Calculated properties

rubidium lithium zirconium fluoride (RbLiZrF₆) (P312) by DFT-PBEsol -> V/N 17 A^3/atom
W₂NiPt intermetallic (Cmcm) by DFT-PBEsol -> V/N 14 A^3/atom